First-principles data

BaAgAlH6(110) surface (F-43m), 5.4 Å slab by DFT (PBEsol) -> VBM depth below vacuum 4.68 eV
diarsenic trioxide, Si substituting for As (Si_{As}) (site 2 of 2) in a sheet, 1 of 8 replaced by WC (remark: doubtful) -> VBM depth below vacuum 4.70 eV
Rb2VCl4Br2 (I4/mmm), (101) surface, 11.5 Å film by r2SCAN meta-GGA -> VBM depth below vacuum 6.10 eV
NaTaN2(110) surface (I-42d), 11.3 Å slab by TASK -> VBM depth below vacuum 3.55 eV
MgTl2SiTe4 (I-42m), (100) surface, 16.7 Å film by DFT (PBEsol) -> VBM depth below vacuum 5.26 eV
MgCu2In2S5 (Cm), (010) surface, 3.9 Å film by r2SCAN meta-GGA -> VBM depth below vacuum 5.29 eV
bismuth selenide iodide (P2_1/m), 2D sheet, 2L by rVV10 -> VBM depth below vacuum 6.13 eV; vs experiment: BiSeI (Pnma): ionisation energy = 6.3 eV (approximate; BiOI contamination observed on sample surface)
Ba2AgSbO6 (I4/m), (100) surface, 5.6 Å film by r2SCAN meta-GGA -> VBM depth below vacuum 5.50 eV
CsHg2GaSe4(001) surface (I222), 9.1 Å slab by DFT-LDA -> VBM depth below vacuum 5.66 eV
A-type Y2O3 (P-3m1), (10-11) surface, 11.1 Å film by HSE06 hybrid DFT -> VBM depth below vacuum 2.54 eV
Cs2RuO2Cl4(101) surface (I4/mmm), 11.6 Å slab by r2SCAN+rVV10 -> VBM depth below vacuum 6.30 eV
Hg3Zn2Te5(100) surface (C2), 15.0 Å slab by vdW-DF3-opt2 -> VBM depth below vacuum 5.39 eV